Within LAK, cubic W3Pt (space group No. 221) (on the lattice of Ni3Pt) is found to have a calculated band gap of 0.0 eV.
Within HSEsol, Ba2CaOsO6 (space group Fm-3m) (at 12 GPa) is found to have a calculated band gap of 0.0 eV.
Within GGA-PBEsol, YScInN3 (space group Imm2) is found to have a calculated band gap of 1.1 eV.
tetragonal Hf2GeSiO8 (space group No. 82) (+2.4% biaxial strain in the (110) plane, other dimensions held) was studied in GGA-PBEsol, where its calculated band gap equals 4.2 eV.